Computed values

Crystal, Case, Functional, Remark, "Core-level Hf 4f7/2 binding energy (from the vacuum level of the adsorbate-free surface, calibrated to one measured line) [eV]"
bare monoclinic HfO2(001), "surface Hf atom (bonded to 4 O, and to 2 F of the adsorbate; 0.8 Å below the adsorbate-free surface's top heavy atom) beside reacted WF6 (split into F5OW (with O from the slab, on Hf) and F (on Hf)), coverage 0.95 per nm²", PBEsol ΔSCF on r2SCAN+rVV10 geometries, "its lab check passed, but had no case like this; the surface is metastable, as it has a lower form; its calibration, in a metal, may not carry over; other products may be lower; less sure for a transition metal in a compound", 22.02
α-cristobalite SiO2 (101) with silanol number α_OH = 4.9 nm⁻² (single silanols), "Hf atom (in C9H24HfN3; bonded to 3 N, and to 2 O of the surface) of the adsorbed product of the step O-H* + Hf(NEtMe)4 → O-Hf(NEtMe)3* + HNEtMe, coverage 0.61 per nm²", r2SCAN ΔSCF on r2SCAN+rVV10 geometries, "its lab check passed, but had no case like this; its calibration, in a metal, may not carry over; the product may have lower forms; less sure for a transition metal in a compound", 20.91